1. ordered W₀.₈Mo₀.₂ (100) surface in #12, 12.9-Å-thick slab: MACE-MPA-0 (machine-learned potential) surface energy 3.6 J/m2
2. TiAlO₃ (11-20) surface in #161, 9.8-Å-thick slab: LDA surface energy 1.8 J/m2
3. RuPdGeSi in P21, (100) surface, 14.4 Å film: r²SCAN surface energy 1.4 J/m2
4. InGa₂Al₂P₅ (11-20) surface in #160, 5.9-Å-thick slab: PBEsol surface energy 0.9 J/m2
5. ordered Mg₀.₈Cd₀.₂O (010) surface in #71, 4.4-Å-thick slab: PBE surface energy 0.7 J/m2
6. simple cubic Ge in Pm-3m, (111) surface, 4.6 Å film: WC surface energy 0.8 J/m2; vs experiment: Ge (Fd-3m): surface energy = 1.06 J/m² ((111) face, near liquid nitrogen temperature)
7. digallium tritelluride (Ga₂Te₃) in #9, (010) surface plane, 6.4-Å-thick slab: PBEsol+D3 (remark: doubtful: it includes the strain energy of another functional's geometry) surface energy 0.4 J/m2
8. HfSiC2 in R3m, (11-20) surface, 5.0 Å film: PBE surface energy 1.7 J/m2
9. MgCdSSe (11-20) surface in #156, 6.3-Å-thick slab: BLYP (remark: doubtful: it includes the strain energy of another functional's geometry) surface energy 0.3 J/m2
10. InGaAlSb3 in Imm2, (010) surface, 8.9 Å film: PBEsol surface energy 0.5 J/m2
11. TiTa₂W₃ (100) surface in #10, 5.6-Å-thick slab: PBEsol (remark: doubtful: it includes the strain energy of another functional's geometry) surface energy 3.4 J/m2
12. CdHgSeTe (11-20) surface in #156, 8.9-Å-thick slab: LDA (remark: doubtful: it includes the strain energy of another functional's geometry) surface energy 0.3 J/m2